formula & symmetry & functional & electronic DOS at the Fermi energy [per eV per atom] \\
\hline
Ta₆NbMo₅ & Cmmm & DFT (r2SCAN) & 0.84 \\
Ca6PdSi2 & P-62m & DFT (r2SCAN) & 0.72 \\
Nb₃PtN & Cmcm & DFT (r2SCAN) & 0.71 \\
CoNi₁₂Sb₃ & P4/mmm & DFT (r2SCAN) & 0.85 \\
ScNbSi & I4/mmm & DFT (r2SCAN) & 0.76 \\
YIn₂Sn & I4̄m2 & DFT (r2SCAN) & 0.43 \\
Ba₃FeO₅ & Fmmm & r2SCAN+U & 0.28 \\
YPt4Ga & Cmcm & DFT (r2SCAN) & 0.39 \\
SrPdPtGa₂ & P4/nmm & DFT (r2SCAN) & 0.55 \\
Sc₅Pd₂ & Ibam & DFT (r2SCAN) & 0.97 \\
ScZr₄P₅ & I4/mmm & DFT (r2SCAN) & 0.41 \\
Ni4Ir2GaSi & P-4m2 & DFT (r2SCAN) & 0.88 \\
Mo₂AlC & R3m & DFT (r2SCAN) & 0.45 \\
IrGa & P2₁3 & DFT (r2SCAN) & 0.32 \\
RbYCuSe₃ & P2₁/m & r2SCAN+rVV10 & 0.60 \\
MgGa₅ & P6̄2m & DFT (r2SCAN) & 0.37 \\
Y₃Rh & Cmcm & DFT (r2SCAN) & 1.00 \\
Rh₃PtIn₄ & I4/mmm & DFT (r2SCAN) & 0.45 \\
Ti₂NbSi & P4/mmm & DFT (r2SCAN) & 0.65 \\
HfCo₂Ir & P4/mmm & DFT (r2SCAN) & 0.66 \\
YAg₂SnS₄ & P2/m & DFT (r2SCAN) & 0.16 \\
LaPtSi & P-6m2 & DFT (r2SCAN) & 0.65 \\
K2IrBr6 & Fm-3m & r2SCAN+rVV10 & 0.52 \\
Ga₅Al₆ & C2/m & DFT (r2SCAN) & 0.37 \\